## KCdAs [P4/nmm]
r2SCAN+rVV10 results
ρ: 4.66 g/cm3
energy relative to competing phases: -115 meV/atom
cohesive energy (E_coh): 2.33 eV/atom

## WTi3SiB7 [Cmcm, orthorhombic]
PBEsol results
ρ: 6.64 g/cm3
energy relative to competing phases: 41 meV/atom
electronic density of states at the Fermi level N(E_F): 0.17 per eV per atom